Simulation summary

Within r2SCAN meta-GGA, Sc$_8$CN$_3$ in R$\bar{3}$m is found to have an elongation of the equilibrium shape of 1, a flatness of the equilibrium shape of 1.132, a mean surface energy of the equilibrium shape of 1.33 J/m² and a formation energy of a 5 nm particle of -1.028 eV per atom.

Within r2SCAN+rVV10, a neutral barium vacancy (V$_{\mathrm{Ba}}$) in Ba$_4$KSb$_3$O in I4/mcm is found to have a change of the net moment by a vacancy of 1.92 μB.

Al$_2$MgTe$_4$ in I$\bar{4}$ was studied in HSE06 hybrid DFT, where its calculated band gap equals 3.01 eV.

An iridium atom occupying a gallium lattice site (Ir$_{\mathrm{Ga}}$) in gallium nitride was studied in the study of a defect in HSE06 (in r2SCAN's lattice), where its defect's donor level by HSE06, below the conduction-band bottom equals 1.18 eV, its defect's acceptor level by HSE06, above the valence-band top equals 2.98 eV and its defect's deepest level by HSE06, from the nearer band edge equals 1.25 eV.

Within r2SCAN meta-GGA, GaCoZr (11$\bar{2}$1) in P$\bar{6}$2m (remark: on the ZrCo side of (11−21), N next to Co and Zr, H to Co) is found to have a barrier to splitting adsorbed NH3 in r2SCAN of 0.57 eV and a transition-state energy for splitting NH3 in r2SCAN of -0.564 eV.

Ag2SeO4 in Fddd was studied in r2SCAN+rVV10, where its net magnetic moment equals 0.00 μB/atom.

Within r2SCAN meta-GGA, Co5Ir4 in I4/mmm is found to have a bulk modulus of 268 GPa.

Tm$_2$PbSe$_4$ in I$\bar{4}$2d was studied in HSE06 hybrid DFT (remark: 4f levels left out), where its calculated band gap equals 2.27 eV.

Within the study of doping limits (r2SCAN, against HSE06's band edges), GaCd$_2$CuS$_4$ in I$\bar{4}$ is found to have a n-type doping limit below the conduction-band bottom of 0.08 eV and a p-type doping limit above the valence-band top of 0.36 eV.

Within the study of adsorption in the RPA (on RPBE's orbitals and structures), CsCl-type nickel beryllide (110) is found to have an energy of CO on one atom less that at its best other site, in the RPA of -0.14 eV and an energy of H on one atom less that at its best other site, in the RPA of 0.30 eV.

Within derived from HSE06, and from the study of doping limits (r2SCAN+rVV10, against HSE06's band edges), Ga$_2$GeSe in I$\bar{4}$2d is found to have a span between the two doping limits of 0.93 eV.

CdMgSi$_2$As$_4$ in I$\bar{4}$ was studied in HSEsol, where its calculated least direct gap equals 1.78 eV, its density equals 4.43 g/cm³ and its energy above competing phases equals -2 meV/atom.

Within r2SCAN+rVV10, a neutral iodine vacancy (V$_{\mathrm{I}}$) in Hg$_2$PbI$_6$ in C2/c is found to have a change of the net moment by a vacancy of 0.00 μB.

Within r2SCAN+rVV10, V2Ga5 in P4/mbm is found to have a density of 7.00 g/cm³, a cohesive energy of 3.89 eV/atom and a states at Fermi level of 0.194 per eV per atom.

AlNaTe$_3$ in P2$_1$/c was studied in r2SCAN+rVV10, where its bulk modulus equals 18 GPa.

A neutral niobium vacancy (V$_{\mathrm{Nb}}$) in pyrochlore cadmium pyroniobate (in the niobium-rich limit) was studied in r2SCAN meta-GGA, where its formation energy equals 13.34 eV.

Pt$_5$K in P6/mmm was studied in r2SCAN meta-GGA, where its shear modulus equals 72 GPa and its Young's modulus equals 187 GPa.

Within DFT-LDA, PbGe$_7$ (100) in P$\bar{4}$3m is found to have a work function of 4.46 eV.

Al$_3$Ir$_2$Li$_3$ in R3m was studied in r2SCAN meta-GGA, where its net magnetic moment equals 0.00 μB/atom.

Within r2SCAN meta-GGA, AlCuP$_2$S$_6$ in R3 is found to have an electrons' distance to the next band at their edge of 1.21 eV, a holes' least distance to the next band, among the states near their edge of 0.00 eV, a hole mass in the lightest direction of 0.89 mₑ, a distance from the holes' edge to the other spin's of 0.00 eV and a holes' distance to the next band at their edge of 0.33 eV.

Within r2SCAN meta-GGA, Sr$_4$Ge$_3$O$_{10}$ in I4/mmm is found to have a calculated least direct gap of 2.44 eV.

The (12-1) surface of BaCaFeF7 in P21/c was studied in r2SCAN+U, where its ionization energy equals 7.95 eV.

Within r2SCAN+rVV10, Zn$_2$Sc$_5$Sb in I4/mcm is found to have a volume of 20.9 Å³/atom.

Within r2SCAN+rVV10, the (010) surface of CdBiSb in P1 is found to have a surface energy of 0.42 J/m2.